* O2 interacting with the Ru(0001) slab carrying 1/4 ML of chemisorbed oxygen: r2SCAN (VASP) O2 dissociation barrier 0.00 eV, O2 dissociative adsorption energy -4.32 eV, work function before O2 arrives 5.14 eV
* Σ17(530) boundary in molybdenum with S inserted in cavity 1 and O in cavity 3: r2SCAN (our DFT code, on a learned potential's structure, lead ang: 30, transmission mesh ang: 180) specific resistance 1.280 fΩ m²